DFT results

formula, space group, theory, result
K2ZnP4O12, "Cc, No. 9", DFT-r2SCAN, average QTAIM atomic volume of K 20.1 Å³; average QTAIM atomic volume of Zn 8.9 Å³; average QTAIM atomic volume of P 2.9 Å³; average QTAIM atomic volume of O 16.1 Å³
PdPtCuGa, "Pmmm, No. 47", DFT-r2SCAN, second-order elastic constant C44 93.5 GPa; second-order elastic constant C55 90.8 GPa; second-order elastic constant C66 85.8 GPa
Sc3MgO, Cm, DFT-r2SCAN, E_f -1.23 eV per atom
NaLi2(CO3)2, P-1, DFT-r2SCAN, net spin moment 0.09 μ_B/atom